1. gas-phase reaction AlH2(N(CH3)2) → AlH(N(CH3)2) + H: r²SCAN+rVV10//PBE0-D3(BJ) (remark: not checked against measurements) enthalpy of reaction at 298 K 341.2 kJ mol⁻¹
2. clean RuAl(110) surface, C atom (bonded to 3 H, and to Al and 2 Ru of the surface) of intact adsorbed CH3, surface concentration Γ = 1.00 nm⁻²: PBEsol ΔSCF on r²SCAN+rVV10 geometries (remark: its lab check passed, but had no case like this) binding energy of the C 1s photoemission line (zero at the Fermi level, calibrated using one measured line) 284.20 eV
3. atomic Cl adsorbed on zinc-blende ZnS(110), with one H2S for each top Zn, a third of them split into SH and H, at an adsorbate coverage of 0.82 per square nanometre: r²SCAN+rVV10 (remark: the surface is metastable, as it has a lower form; at best metastable, as a reacted form is lower in r2SCAN+rVV10) adsorption-induced deformation energy of the surface 0.22 eV, adsorbate-surface interaction energy E_int at the adsorbed geometry -1.59 eV, E_ads,nl (nonlocal dispersion part of the adsorption energy) -0.12 eV, zero-point vibrational energy difference upon adsorption 0.02 eV, highest harmonic vibrational frequency of the adsorbate 168 cm^-1
4. ZrO2 (polar orthorhombic, No. 29) doped with La and Ta on 6.25% and 6.25% of the cation sites respectively, zero stress, single Zr28La2Ta2O64 SQS, lowest-energy unconstrained switching path found, 32 f.u. reversed: HSE06 on r²SCAN+rVV10 geometries calculated energy band gap (at the transition state) 5.4 eV
5. breaking of a residual Si–Cl bond in SiO2 (modeled as a Si(OSiH3)(OH)2-Cl cluster) by OH⁻ in water, microsolvated by 3 additional H2O, c(etchant) = 1 mol/L, direct path without an adduct: LC-ωPBE-D3(BJ)/SMD//B3LYP-D4 (remark: this method missed its lab check) complexation free energy at 25 °C (reactant complex minus separated reactants) -23.5 kJ mol⁻¹, transition-state free energy relative to infinitely separated reactants at 25 °C (Si–O bond forms as Si–Cl bond breaks) 26.4 kJ mol⁻¹, free energy of the product complex with respect to the isolated reactants at 25 °C -107.1 kJ mol⁻¹
6. V_O–N complex near the a-Al2O3/a-In3GaZn2O8 interface, 6.7 Å deep in a-In3GaZn2O8, measured from interface 2: HISS (remark: one site in one model; includes a wider rearrangement of the stack; an unsure charge correction; the same calculation in HSE06 missed its lab check) (+4/+2) charge transition level above the VBM of amorphous In3GaZn2O8 2.07 eV, (+4/+1) charge transition level above the VBM of amorphous In3GaZn2O8 2.12 eV
7. monoclinic HfO2 in P21/c, interstitial Ag, in the lowest form on its migration path: DFT (r2SCAN) (remark: a rival form or path lies close; not checked against measurements) relaxation volume in charge state +1 with the Fermi level at the valence band maximum 11.5 Å3, charge-state +1 relaxation volume, Fermi level pinned to the conduction band edge 12.3 Å3
8. amorphous 3:1:2 indium-gallium-zinc oxide, O atom (bonded to 1 In and 3 Zn; to 1 In and 4 Zn without the defect; 2.88 Å from the defect) at an O vacancy holding one H (charge +1; as H on metal; the missing O was bonded to 2 In, 1 Ga and 1 Zn; nearest metals In at 2.0 Å, In at 2.2 Å, Ga at 2.3 Å, Zn at 2.9 Å and Ga at 3.3 Å): LAK on r²SCAN geometries (remark: such values missed their lab check; a learned potential made the glass) ¹⁷O NMR quadrupolar coupling parameter C_Q 1.63 MHz
9. SiH3F adspecies on the Si termination of NiSi2(111): rev-vdW-DF2 (remark: this method missed its lab check on binding energies) adsorption Gibbs free energy ΔG_ads(T, p) at T = 200 °C and p = 10 Pa, harmonic approximation 0.81 eV, adsorption Gibbs free energy ΔG_ads(T, p) at T = 300 °C and p = 10 Pa, harmonic approximation 1.02 eV, adsorption Gibbs free energy ΔG_ads(T, p) at T = 400 °C and p = 10 Pa, harmonic approximation 1.22 eV
10. gas-phase reaction GaH2(NCO) → GaH + HNCO: PBE0-D3(BJ) magnitude of the imaginary frequency at the transition state 1296 cm^-1, dTS(Ga-H), breaking bond 1.627 Å, dTS(Ga-N), breaking bond 2.166 Å, internuclear distance of the partially formed N-H bond in the activated complex 1.429 Å
11. substitutional nitrogen impurity (N_O) in an amorphous oxide of In and Ga in the atomic ratio 3:1, at the oxygen site bound to gallium at 1.81 and 1.99 Å and to indium at 2.10 Å before defect formation: hybrid DFT (HSE06) (remark: a learned potential made the glass; not checked against measurements, and a related check on crystals missed; a single hole may be bound too weakly; one site in one model) donor ionization energy (0/+1) -0.12 eV, trap level Et − Ev (0/+1) 2.40 eV
12. stack of amorphous SiO2 on amorphous InGaZnO4 (model 2), at interface 1: hybrid DFT (HSE06) (remark: one small model of the interface; this method missed its lab check) valence-band-edge difference, amorphous InGaZnO4 minus amorphous SiO2 1.47 eV, ΔEC = EC(a-SiO2) − EC(a-InGaZnO4) 3.38 eV
13. NiOCp adsorbed on Ni(111): rev-vdW-DF2 (remark: this method missed its lab check) formation energy relative to Ni(s), CH4(g), H2O(g) and H2(g) 5.21 eV
14. Mo(OH)* → MoO* + H* on the Si-terminated Mo5Si3(110) surface: harmonic transition-state theory on r²SCAN+rVV10//rev-vdW-DF2 (remark: the same calculation in rev-vdW-DF2 missed its lab check on barriers; the barrier may be too low, as DFT didn't follow the whole path) log10 of the forward rate constant in s⁻¹ at 200 °C 0.9, log10 of the forward rate constant in s⁻¹ at 300 °C 2.9, log10 of the forward rate constant in s⁻¹ at 400 °C 4.4, log10 kb (s⁻¹ per site, unit coverages) at 300 °C 1.4
15. the gas-phase reaction PH → P + H: a collision-limit estimate on PBE0-D3(BJ) (remark: not checked against measurements) upper limit of log10 k∞ (k∞ in s⁻¹) at 200 °C -18.3, upper limit of log10 k∞ (k∞ in s⁻¹) at 300 °C -12.5, upper limit of log10 k∞ (k∞ in s⁻¹) at 400 °C -8.4
16. a-InGaZnO4 functionalized with OH at 6.9 groups/nm², surface O atom (bonded to Ga, and to Si of the adsorbate; 0.4 Å above the adsorbate-free surface's top heavy atom) beside the adsorbed product of the step O-H* + SiMe3(NMe2) → O-SiMe3* + HNMe2, surface concentration Γ = 0.86 nm⁻²: HSE06 ΔSCF on r²SCAN+rVV10 geometries (remark: its lab check passed, but had no case like this; one small patch, and a learned potential made the glass; the surface is metastable, as it has a lower form; the product may have lower forms) O 1s core-electron binding energy (CEBE) from the adsorbate-free substrate's vacuum level on a scale anchored to one measured line 535.49 eV, O 1s relative binding energy (substrate line set to zero) 0.96 eV